Relaxed structures from a DFT study of Ti on Zn's site in ZnS (F-43m)

They can include metastable forms and reference structures, such as a clean host or a free molecule. Learned potentials proposed many of the starting structures, and made any amorphous part.

A periodic cell (S128TiZn127, charge +2), relaxed in r2SCAN:
256
Lattice="-10.7804 10.7804 10.7804 10.7804 -10.7804 10.7804 10.7804 10.7804 -10.7804" pbc="T T T"
S 9.435 9.431 -9.432
Zn 10.779 8.083 -8.083
Zn 8.097 10.778 -8.082
S 9.428 6.736 -6.736
S 14.822 6.736 -6.737
S 6.739 9.437 -6.737
S 12.125 9.431 -6.736
Zn 5.392 5.387 -5.387
Zn 10.783 5.398 -5.398
Zn 8.088 8.087 -5.387
Zn 5.398 10.777 -5.382
Zn 8.087 13.472 -5.393
S 4.042 4.043 -4.043
S 9.424 4.038 -4.038
S 14.822 4.041 -4.042
S 6.736 6.738 -4.043
S 12.123 6.739 -4.043
S 4.043 9.437 -4.041
S 9.43 9.435 -4.043
S 6.735 12.132 -4.044
S 4.043 14.824 -4.042
Zn 10.844 2.759 -2.759
Zn 5.371 2.694 -2.695
Zn 16.195 2.71 -2.71
Zn 2.693 5.387 -2.692
Zn 8.085 5.409 -2.695
Zn 13.49 5.415 -2.71
Zn 5.392 8.087 -2.692
Zn 10.781 8.098 -2.698
Zn 2.698 10.778 -2.682
Zn 8.083 10.78 -2.696
Zn 5.387 13.472 -2.693
Zn 2.691 16.168 -2.693
S 6.741 4.038 -1.355
S 4.044 6.736 -1.351
S 4.033 1.349 -1.349
S 9.457 1.322 -1.323
S 14.838 1.344 -1.345
S 12.125 4.058 -1.345
S 9.43 6.746 -1.349
S 1.348 9.431 -1.345
S 6.736 9.435 -1.349
S 4.043 12.129 -1.345
S 9.431 12.125 -1.348
S 1.349 14.824 -1.345
S 6.736 14.821 -1.343
S 4.04 17.517 -1.343
Zn 13.54 2.759 -0.064
Zn -0.001 0 0
Zn 5.349 -0.001 0
Ti 10.78 0 0
Zn 16.211 0 0
Zn 2.682 2.698 0.002
Zn -0.001 5.39 0
Zn 5.381 5.398 0.003
Zn 10.78 5.431 0
Zn 2.696 8.083 0
Zn 8.081 8.098 0.002
Zn -0.001 10.78 0
Zn 5.389 10.78 0
Zn 2.696 13.477 0.001
Zn 8.081 13.463 -0.001
Zn -0.001 16.17 0
Zn 5.381 16.162 -0.003
Zn 2.682 18.862 -0.001
Zn 8.02 2.759 0.064
S 4.033 -1.35 1.35
S 9.457 -1.323 1.323
S 14.838 -1.345 1.345
S 1.345 1.348 1.349
S 6.722 1.344 1.345
S 12.102 1.322 1.323
S 17.527 1.349 1.35
S -1.345 4.043 1.349
S 4.04 4.043 1.344
S 9.435 4.058 1.345
S 1.349 6.736 1.345
S 6.736 6.739 1.344
S 12.129 6.746 1.35
S 4.043 9.431 1.345
S 9.431 9.435 1.349
S 1.348 12.128 1.346
S 6.736 12.125 1.35
S 1.344 17.517 1.35
S 14.819 4.038 1.356
S 4.044 14.824 1.352
Zn 5.371 -2.695 2.695
Zn 16.195 -2.711 2.711
Zn 2.682 0.001 2.699
Zn 0 2.696 2.697
Zn 5.365 2.71 2.711
Zn 16.189 2.694 2.695
Zn -2.694 5.387 2.692
Zn 2.691 5.392 2.693
Zn 8.069 5.415 2.711
Zn 13.475 5.409 2.695
Zn -0.002 8.081 2.683
Zn 5.387 8.088 2.693
Zn 10.778 8.097 2.699
Zn 2.698 10.782 2.683
Zn 8.083 10.78 2.697
Zn 0.001 13.478 2.683
Zn 5.392 13.473 2.692
Zn -2.692 16.168 2.694
Zn 2.692 16.173 2.692
Zn 10.844 -2.76 2.76
Zn 13.539 -0.065 2.76
Zn 8.02 0.064 2.76
Zn 10.716 2.759 2.76
S 9.424 -4.039 4.039
S 14.822 -4.042 4.042
S 6.741 -1.356 4.039
S -1.346 1.349 4.044
S 4.04 1.343 4.044
S 14.819 1.355 4.039
S -4.043 4.043 4.044
S 1.351 4.044 4.045
S 6.738 4.041 4.042
S 12.135 4.038 4.039
S -1.344 6.736 4.041
S 4.043 6.736 4.042
S 9.436 6.739 4.044
S 1.349 9.43 4.034
S 6.736 9.428 4.044
S -1.35 12.13 4.034
S 4.043 12.123 4.041
S 9.43 12.125 4.044
S -4.044 14.824 4.042
S 1.343 14.823 4.041
S 6.736 14.822 4.044
S 12.125 -1.345 4.059
S 9.435 1.344 4.058
Zn -0.001 10.78 5.35
Zn 5.392 -5.388 5.388
Zn 10.783 -5.399 5.399
Zn 2.693 -2.692 5.388
Zn 8.085 -2.695 5.409
Zn 13.49 -2.711 5.416
Zn -0.001 -0.001 5.39
Zn 5.381 0.003 5.399
Zn 10.78 0 5.431
Zn 2.691 2.693 5.393
Zn 8.069 2.71 5.416
Zn 13.475 2.694 5.409
Zn -0.004 5.382 5.382
Zn 5.387 5.392 5.393
Zn 10.777 5.398 5.398
Zn 16.168 5.387 5.388
Zn -2.711 8.069 5.365
Zn 2.694 8.085 5.371
Zn 8.087 8.088 5.393
Zn 13.472 8.087 5.388
Zn 5.398 10.783 5.382
Zn -2.696 13.475 5.371
Zn 2.71 13.491 5.365
S 9.428 -6.737 6.736
S 6.736 -4.044 6.739
S 12.123 -4.044 6.74
S 4.044 -1.352 6.736
S 9.43 -1.35 6.747
S 1.349 1.344 6.737
S 6.736 1.343 6.74
S 12.13 1.349 6.747
S -1.344 4.041 6.737
S 4.043 4.042 6.737
S 9.436 4.043 6.74
S -4.043 6.738 6.739
S 1.355 6.741 6.742
S 6.738 6.736 6.737
S 12.131 6.736 6.736
S -1.346 9.435 6.722
S 4.038 9.425 6.742
S 9.435 9.431 6.737
S -4.04 12.135 6.742
S 1.344 12.125 6.722
S 6.739 12.123 6.737
Zn -0.065 8.02 8.021
Zn -2.76 10.716 8.021
Zn 2.759 10.844 8.021
Zn 10.779 -8.084 8.084
Zn 8.088 -5.388 8.087
Zn 5.392 -2.692 8.087
Zn 10.782 -2.699 8.098
Zn 2.696 -0.001 8.084
Zn 8.081 0.001 8.098
Zn -0.002 2.682 8.082
Zn 5.387 2.693 8.089
Zn 10.778 2.698 8.098
Zn -2.711 5.365 8.07
Zn 2.694 5.371 8.086
Zn 8.086 5.392 8.089
Zn -5.416 8.069 8.07
Zn 5.408 8.085 8.086
Zn 10.78 8.083 8.084
Zn 8.097 10.782 8.082
S 9.435 -9.432 9.432
S 6.739 -6.737 9.437
S 12.125 -6.737 9.431
S 4.043 -4.041 9.437
S 9.431 -4.044 9.436
S 1.348 -1.346 9.432
S 6.736 -1.35 9.436
S 4.043 1.344 9.431
S 9.431 1.348 9.435
S 1.349 4.033 9.431
S 6.735 4.044 9.429
S -1.346 6.722 9.436
S 4.038 6.741 9.425
S 9.435 6.736 9.431
S -4.059 9.435 9.436
S 6.746 9.43 9.431
S 12.125 9.432 9.432
S 1.322 9.457 9.458
Zn -2.761 8.02 10.716
Zn 8.097 -8.082 10.779
Zn 5.398 -5.383 10.778
Zn 2.698 -2.683 10.779
Zn 8.083 -2.697 10.781
Zn -0.001 0 10.781
Zn 5.389 -0.001 10.781
Zn 2.698 2.682 10.782
Zn 8.083 2.696 10.78
Zn -0.001 5.349 10.781
Zn 5.398 5.382 10.784
Zn 2.759 8.02 10.845
Zn 8.097 8.082 10.782
S 6.736 -4.045 12.132
S 4.043 -1.345 12.13
S 9.431 -1.349 12.126
S 1.348 1.345 12.129
S 6.736 1.349 12.125
S -1.35 4.033 12.13
S 4.043 4.041 12.124
S 9.431 4.043 12.125
S -4.039 6.741 12.136
S 1.344 6.722 12.126
S 6.739 6.736 12.124
Zn 5.387 -2.694 13.472
Zn 2.696 0 13.477
Zn 8.081 -0.002 13.463
Zn 0.001 2.682 13.479
Zn 5.392 2.692 13.474
Zn -2.695 5.371 13.476
Zn 2.71 5.365 13.491
S 4.043 -4.043 14.824
S 1.349 -1.345 14.825
S 6.736 -1.344 14.821
S 4.044 1.351 14.825
S 1.343 4.041 14.824
Zn -0.001 0 16.171
Zn 5.381 -0.003 16.163
Zn -2.693 2.693 16.168
Zn 2.693 2.692 16.173
S 4.04 -1.344 17.517
S 1.344 1.349 17.517
Zn 2.682 -0.002 18.863

A periodic cell (S128TiZn127, charge +1, net moment 1 μB), relaxed in r2SCAN:
256
Lattice="-10.7804 10.7804 10.7804 10.7804 -10.7804 10.7804 10.7804 10.7804 -10.7804" pbc="T T T"
Zn 10.805 8.055 -8.054
S 9.425 6.741 -6.741
Zn 5.39 5.391 -5.391
Zn 10.781 5.389 -5.389
Zn 8.081 8.087 -5.381
S 4.042 4.042 -4.041
S 9.432 4.046 -4.045
S 14.818 4.045 -4.045
S 6.736 6.737 -4.042
S 12.124 6.74 -4.044
S 4.038 9.43 -4.04
S 9.431 9.433 -4.041
S 6.737 12.126 -4.043
S 4.043 14.823 -4.043
Zn 5.408 2.705 -2.705
Zn 10.78 2.697 -2.697
Zn 16.154 2.697 -2.696
Zn 2.701 5.4 -2.701
Zn 8.089 5.394 -2.695
Zn 13.471 5.391 -2.695
Zn 5.39 8.087 -2.694
Zn 10.78 8.086 -2.691
Zn 2.693 10.781 -2.693
Zn 8.082 10.781 -2.691
Zn 5.389 13.474 -2.694
Zn 2.698 16.161 -2.693
S 20.173 1.354 -1.353
S 17.506 4.049 -1.353
S 4.058 1.35 -1.349
S 9.435 1.349 -1.349
S 14.815 1.349 -1.349
S 1.346 4.045 -1.345
S 6.743 4.045 -1.347
S 12.125 4.045 -1.349
S 4.043 6.737 -1.346
S 9.433 6.74 -1.347
S 1.347 9.433 -1.346
S 6.736 9.432 -1.347
S 4.043 12.127 -1.348
S 1.349 14.822 -1.347
Ti -0.001 0 0
Zn 5.413 0 0
Zn 10.78 0 0
Zn 16.147 0 0
Zn 2.743 2.736 -0.029
Zn 8.093 2.698 -0.001
Zn 13.466 2.698 0.001
Zn 18.817 2.737 0.029
Zn -0.001 5.407 0
Zn 5.402 5.399 -0.003
Zn 10.78 5.392 0
Zn 16.158 5.399 0.003
Zn 2.697 8.09 -0.001
Zn 8.086 8.088 0
Zn -0.001 10.78 0
Zn 5.39 10.78 0
Zn 2.697 13.471 0.001
Zn -0.001 16.154 0
S 4.058 -1.35 1.35
S 9.435 -1.349 1.349
S 14.815 -1.349 1.349
S 6.745 1.349 1.349
S 12.125 1.349 1.349
S 17.501 1.35 1.35
S -1.347 4.045 1.346
S 9.435 4.045 1.349
S 14.817 4.045 1.347
S 1.349 6.739 1.348
S 12.127 6.74 1.347
S -1.348 9.433 1.346
S 4.043 9.433 1.348
S 9.432 9.434 1.348
S 1.347 12.128 1.346
S 6.736 12.128 1.347
S 4.043 14.824 1.346
S 1.346 17.516 1.346
S 20.173 -1.353 1.353
S 1.387 1.354 1.353
S 4.054 4.049 1.353
S 6.741 6.741 1.35
Zn 5.408 -2.705 2.705
Zn 10.78 -2.697 2.697
Zn 16.154 -2.697 2.697
Zn 2.743 -0.029 2.736
Zn 8.093 -0.001 2.698
Zn 13.466 0.001 2.698
Zn 18.817 0.029 2.736
Zn -0.026 2.726 2.726
Zn 5.406 2.697 2.697
Zn 10.78 2.697 2.697
Zn 16.151 2.705 2.705
Zn -2.702 5.4 2.702
Zn 2.698 5.4 2.693
Zn 8.088 5.391 2.695
Zn 13.471 5.394 2.696
Zn -0.001 8.09 2.695
Zn 5.389 8.087 2.694
Zn 10.779 8.086 2.691
Zn -2.694 10.781 2.693
Zn 2.693 10.78 2.693
Zn 8.082 10.78 2.691
Zn 0 13.471 2.695
Zn 5.39 13.474 2.694
Zn 2.701 16.161 2.702
S 4.042 -4.041 4.042
S 9.432 -4.045 4.046
S 14.818 -4.045 4.046
S 17.506 -1.353 4.049
S 1.346 -1.345 4.045
S 6.743 -1.347 4.045
S 12.125 -1.349 4.045
S -1.347 1.345 4.045
S 9.435 1.349 4.045
S 14.817 1.347 4.045
S 4.054 1.353 4.049
S -4.044 4.042 4.042
S 1.355 4.039 4.039
S 6.742 4.045 4.046
S 12.128 4.046 4.046
S -1.345 6.736 4.041
S 4.043 6.738 4.043
S 9.435 6.74 4.045
S -4.039 9.43 4.04
S 1.347 9.433 4.041
S 6.737 9.435 4.044
S -1.348 12.128 4.041
S 4.038 12.131 4.04
S 9.431 12.128 4.041
S -4.045 14.823 4.043
S 1.344 14.825 4.041
Zn 5.39 -5.391 5.391
Zn 10.781 -5.389 5.389
Zn 2.701 -2.701 5.4
Zn 8.089 -2.695 5.394
Zn 13.471 -2.695 5.391
Zn -0.001 0 5.407
Zn 5.402 -0.003 5.399
Zn 10.78 0 5.392
Zn 16.158 0.003 5.399
Zn -2.702 2.701 5.4
Zn 2.698 2.693 5.4
Zn 8.088 2.695 5.391
Zn 13.471 2.696 5.394
Zn -5.391 5.391 5.391
Zn -0.002 5.392 5.392
Zn 5.389 5.389 5.389
Zn 10.779 5.389 5.389
Zn -2.692 8.086 5.389
Zn 2.69 8.085 5.387
Zn 8.078 8.079 5.381
Zn -5.379 10.784 5.381
Zn -0.001 10.78 5.388
Zn 5.377 10.777 5.381
Zn -2.691 13.476 5.387
Zn 2.691 13.475 5.389
Zn 8.081 13.474 5.381
S 9.425 -6.741 6.741
S 6.736 -4.042 6.737
S 12.124 -4.044 6.74
S 4.043 -1.346 6.737
S 9.433 -1.347 6.74
S 1.349 1.347 6.739
S 12.127 1.347 6.74
S 6.741 1.35 6.741
S -1.345 4.041 6.736
S 4.043 4.043 6.738
S 9.435 4.044 6.74
S -4.039 6.735 6.735
S 1.348 6.735 6.735
S 6.737 6.739 6.739
S 12.135 6.741 6.741
S -6.727 9.428 6.732
S -1.346 9.431 6.736
S 4.037 9.434 6.735
S 9.434 9.435 6.736
S -4.038 12.127 6.735
S 1.344 12.129 6.736
S 6.725 12.133 6.732
Zn -8.037 10.809 8.044
Zn 8.036 10.752 8.044
Zn 10.805 -8.054 8.055
Zn 8.081 -5.381 8.087
Zn 5.39 -2.694 8.087
Zn 10.78 -2.691 8.086
Zn 2.697 -0.001 8.09
Zn 8.086 0 8.088
Zn -0.001 2.694 8.09
Zn 5.389 2.694 8.087
Zn 10.779 2.691 8.086
Zn -2.692 5.389 8.086
Zn 2.69 5.387 8.085
Zn 8.078 5.381 8.079
Zn -5.374 8.084 8.084
Zn 0 8.083 8.084
Zn 5.371 8.076 8.076
Zn 10.755 8.054 8.055
Zn -2.687 10.781 8.083
Zn 2.686 10.78 8.083
S 4.038 -4.04 9.43
S 9.431 -4.041 9.433
S 1.347 -1.346 9.433
S 6.736 -1.347 9.433
S -1.348 1.346 9.433
S 4.043 1.348 9.434
S 9.432 1.348 9.434
S -4.039 4.04 9.43
S 1.347 4.041 9.433
S 6.737 4.044 9.435
S -6.727 6.732 9.428
S -1.346 6.736 9.432
S 4.037 6.735 9.434
S 9.434 6.735 9.435
S -9.393 9.427 9.427
S -4.035 9.432 9.432
S 1.345 9.432 9.432
S 6.721 9.431 9.431
Zn 2.693 -2.693 10.781
Zn 8.082 -2.691 10.781
Zn -0.001 0 10.781
Zn 5.39 0 10.781
Zn -2.694 2.693 10.781
Zn 2.693 2.693 10.78
Zn 8.082 2.691 10.78
Zn -5.379 5.381 10.784
Zn -0.001 5.388 10.781
Zn 5.377 5.381 10.777
Zn -8.037 8.044 10.809
Zn 8.036 8.044 10.752
Zn -2.687 8.083 10.781
Zn 2.686 8.083 10.78
S 6.737 -4.043 12.126
S 4.043 -1.348 12.128
S 1.347 1.346 12.128
S 6.736 1.347 12.129
S -1.348 4.041 12.128
S 4.038 4.04 12.131
S 9.431 4.041 12.128
S -4.038 6.735 12.127
S 1.344 6.736 12.13
S 6.725 6.732 12.133
Zn 5.389 -2.694 13.474
Zn 2.697 0.001 13.471
Zn 0 2.694 13.472
Zn 5.39 2.694 13.474
Zn -2.691 5.387 13.476
Zn 2.691 5.389 13.475
Zn 8.081 5.381 13.474
S 4.043 -4.043 14.823
S 1.349 -1.347 14.822
S 4.043 1.346 14.824
S -4.045 4.043 14.823
S 1.344 4.041 14.825
Zn 2.698 -2.693 16.161
Zn -0.001 0 16.154
Zn 2.701 2.701 16.161
S 1.346 1.345 17.516

A periodic cell (S128TiZn127, net moment 2 μB), relaxed in r2SCAN:
256
Lattice="-10.7804 10.7804 10.7804 10.7804 -10.7804 10.7804 10.7804 10.7804 -10.7804" pbc="T T T"
S 9.376 9.376 -9.376
Zn 10.775 8.059 -8.059
Zn 8.059 10.776 -8.059
S 9.425 6.719 -6.719
S 6.718 9.426 -6.719
Zn 5.388 5.389 -5.388
Zn 10.781 5.38 -5.379
Zn 8.081 8.082 -5.384
Zn 5.379 10.782 -5.379
S 4.041 4.042 -4.041
S 9.432 4.036 -4.036
S 14.818 4.046 -4.046
S 6.734 6.735 -4.038
S 12.127 6.738 -4.042
S 4.035 9.432 -4.036
S 9.432 9.433 -4.044
S 6.737 12.128 -4.042
S 4.045 14.818 -4.046
Zn 5.391 2.695 -2.695
Zn 10.781 2.691 -2.691
Zn 16.164 2.699 -2.698
Zn 2.695 5.391 -2.695
Zn 8.086 5.389 -2.693
Zn 13.473 5.391 -2.694
Zn 5.388 8.086 -2.693
Zn 10.779 8.086 -2.696
Zn 2.69 10.782 -2.691
Zn 8.085 10.78 -2.696
Zn 5.391 13.474 -2.694
Zn 2.698 16.164 -2.698
S 4.042 1.349 -1.349
S 9.431 1.346 -1.346
S 14.824 1.348 -1.347
S 1.348 4.042 -1.349
S 6.738 4.043 -1.347
S 12.128 4.042 -1.346
S 4.042 6.738 -1.347
S 9.433 6.738 -1.348
S 1.345 9.432 -1.346
S 6.738 9.434 -1.348
S 4.042 12.128 -1.346
S 1.347 14.825 -1.347
Ti 0 0 0.001
Zn 5.387 0 0
Zn 10.78 0 0
Zn 16.173 0 0
Zn 2.721 2.721 0.005
Zn 8.084 2.695 0.001
Zn 13.476 2.695 0
Zn -0.001 5.388 0
Zn 5.4 5.401 -0.001
Zn 10.78 5.39 0
Zn 2.694 8.084 0.001
Zn 8.089 8.089 -0.001
Zn -0.001 10.78 0
Zn 5.39 10.78 0
Zn 2.694 13.477 0
Zn -0.001 16.173 0
S 4.042 -1.349 1.349
S 9.431 -1.346 1.346
S 14.824 -1.348 1.348
S 6.736 1.348 1.348
S 12.129 1.346 1.346
S 17.518 1.349 1.349
S -1.35 4.042 1.349
S 9.432 4.042 1.347
S 14.822 4.043 1.347
S 1.347 6.736 1.348
S 6.744 6.744 1.348
S 12.126 6.738 1.348
S -1.346 9.432 1.346
S 4.041 9.433 1.347
S 9.434 9.435 1.349
S 1.345 12.129 1.346
S 6.738 12.127 1.348
S -1.348 14.825 1.348
S 4.042 14.823 1.347
S 1.348 17.519 1.349
S 1.404 1.405 1.405
S 4.061 4.061 1.355
Zn 5.391 -2.695 2.696
Zn 10.781 -2.691 2.691
Zn 16.164 -2.699 2.699
Zn 2.721 0.005 2.721
Zn 8.084 0 2.695
Zn 13.476 0 2.695
Zn 0.004 2.721 2.722
Zn 5.396 2.699 2.699
Zn 10.779 2.691 2.691
Zn 16.169 2.695 2.696
Zn -2.696 5.391 2.696
Zn 2.698 5.397 2.699
Zn 8.086 5.391 2.695
Zn 13.474 5.389 2.694
Zn 0 8.084 2.695
Zn 5.391 8.087 2.695
Zn 10.78 8.086 2.696
Zn -2.692 10.782 2.691
Zn 2.69 10.779 2.691
Zn 8.085 10.781 2.696
Zn -0.001 13.477 2.695
Zn 5.388 13.475 2.694
Zn -2.699 16.164 2.699
Zn 2.695 16.17 2.696
S 4.041 -4.042 4.042
S 9.432 -4.036 4.036
S 14.818 -4.046 4.046
S 1.348 -1.349 4.043
S 6.738 -1.347 4.043
S 12.128 -1.347 4.042
S -1.35 1.349 4.043
S 9.432 1.347 4.042
S 14.822 1.347 4.043
S -4.042 4.042 4.042
S 6.742 4.046 4.046
S 12.128 4.036 4.036
S -1.348 6.738 4.043
S 4.045 6.743 4.046
S 9.433 6.738 4.042
S -4.037 9.432 4.036
S 1.346 9.433 4.042
S 6.737 9.433 4.042
S -1.347 12.128 4.042
S 4.035 12.129 4.036
S -4.046 14.818 4.046
S 1.346 14.823 4.043
S 4.061 1.354 4.062
S 1.354 4.061 4.062
Zn 5.388 -5.389 5.389
Zn 10.781 -5.38 5.38
Zn 2.695 -2.695 5.392
Zn 8.086 -2.693 5.389
Zn 13.473 -2.694 5.392
Zn -0.001 0 5.388
Zn 5.4 -0.002 5.401
Zn 10.78 0 5.39
Zn -2.696 2.695 5.392
Zn 2.698 2.699 5.397
Zn 8.086 2.694 5.392
Zn 13.474 2.693 5.389
Zn -5.389 5.389 5.389
Zn -0.002 5.401 5.401
Zn 5.391 5.392 5.392
Zn 10.778 5.38 5.38
Zn -2.694 8.086 5.389
Zn 2.694 8.087 5.392
Zn 8.085 8.085 5.389
Zn -5.38 10.782 5.38
Zn -0.001 10.78 5.39
Zn 5.379 10.779 5.38
Zn -2.695 13.474 5.392
Zn 2.693 13.475 5.389
S 9.425 -6.719 6.719
S 6.734 -4.038 6.735
S 12.127 -4.042 6.738
S 4.042 -1.347 6.739
S 9.433 -1.348 6.739
S 1.347 1.348 6.736
S 6.744 1.348 6.745
S 12.127 1.348 6.739
S -1.348 4.043 6.739
S 4.045 4.046 6.743
S 9.433 4.042 6.738
S -4.039 6.735 6.735
S 1.348 6.744 6.745
S 6.738 6.739 6.739
S 12.134 6.719 6.719
S -6.72 9.426 6.719
S -1.349 9.434 6.739
S 4.041 9.433 6.738
S 9.431 9.431 6.738
S -4.043 12.128 6.738
S 1.347 12.127 6.739
S 6.718 12.135 6.719
Zn 10.775 -8.059 8.06
Zn 8.081 -5.384 8.082
Zn 5.388 -2.693 8.086
Zn 10.779 -2.696 8.086
Zn 2.694 0 8.085
Zn 8.089 -0.001 8.09
Zn 0 2.695 8.085
Zn 5.391 2.694 8.087
Zn 10.78 2.696 8.086
Zn -2.694 5.389 8.086
Zn 2.694 5.391 8.087
Zn 8.085 5.389 8.085
Zn -5.384 8.082 8.082
Zn -0.002 8.089 8.09
Zn 5.389 8.085 8.085
Zn 10.784 8.059 8.06
Zn -8.06 10.776 8.06
Zn -2.697 10.78 8.086
Zn 2.696 10.781 8.086
Zn 8.059 10.785 8.06
S 9.376 -9.376 9.377
S 6.719 -6.719 9.426
S 4.035 -4.036 9.433
S 9.432 -4.044 9.433
S 1.345 -1.346 9.432
S 6.738 -1.348 9.434
S -1.346 1.346 9.432
S 4.042 1.347 9.433
S 9.434 1.349 9.435
S -4.037 4.036 9.433
S 1.346 4.042 9.433
S 6.737 4.042 9.434
S -6.72 6.719 9.426
S -1.349 6.738 9.434
S 4.041 6.738 9.434
S 9.431 6.738 9.432
S -9.377 9.376 9.377
S -4.045 9.433 9.433
S 1.348 9.435 9.435
S 6.737 9.431 9.432
Zn 8.059 -8.059 10.776
Zn 5.379 -5.38 10.782
Zn 2.69 -2.691 10.782
Zn 8.085 -2.696 10.78
Zn -0.001 0 10.781
Zn 5.39 0 10.781
Zn -2.692 2.691 10.782
Zn 2.69 2.691 10.78
Zn 8.085 2.696 10.781
Zn -5.38 5.38 10.782
Zn -0.001 5.39 10.781
Zn 5.379 5.379 10.779
Zn -8.06 8.059 10.776
Zn -2.697 8.086 10.78
Zn 2.696 8.086 10.781
Zn 8.059 8.059 10.785
S 6.737 -4.042 12.128
S 4.042 -1.347 12.129
S 1.345 1.346 12.13
S 6.738 1.348 12.127
S -1.347 4.042 12.129
S 4.035 4.036 12.129
S -4.043 6.738 12.128
S 1.347 6.738 12.127
S 6.718 6.719 12.135
Zn 5.391 -2.694 13.474
Zn 2.694 0 13.477
Zn -0.001 2.695 13.477
Zn 5.388 2.693 13.475
Zn -2.695 5.391 13.474
Zn 2.693 5.389 13.475
S 4.045 -4.046 14.819
S 1.347 -1.348 14.825
S -1.348 1.348 14.825
S 4.042 1.347 14.823
S -4.046 4.046 14.819
S 1.346 4.043 14.823
Zn 2.698 -2.699 16.165
Zn -0.001 0 16.174
Zn -2.699 2.699 16.165
Zn 2.695 2.695 16.17
S 1.348 1.349 17.519
